Computed values

monoclinic Hf<sub>2</sub>SSe<sub>3</sub> (space group P2/m), atomically thin sheet, 2 layers by HSE06+D3 => ⟨d<sub>NN</sub>⟩ 2.605 Å, distance between the outermost atomic planes 9.499 Å, average interlayer spacing 6.295 Å
tetragonal Au<sub>2</sub>In (space group I4/mcm), (101) face, 6.8 Å film by r²SCAN => ⟨d<sub>NN</sub>⟩ 2.754 Å, film thickness (nucleus to nucleus) 4.721 Å, smallest interatomic separation 2.709 Å
monoclinic NbWS<sub>3</sub>Se (space group Pm), atomically thin sheet, 2 layers by r2SCAN+D3(BJ) => ⟨d<sub>NN</sub>⟩ 2.436 Å, distance between the outermost atomic planes 9.424 Å, average interlayer spacing 6.168 Å
InGa4Sb5 (space group I-4), (100) surface, 4.9 Å film by HSE06 => ⟨d<sub>NN</sub>⟩ 2.799 Å, film thickness (nucleus to nucleus) 4.328 Å, smallest interatomic separation 2.681 Å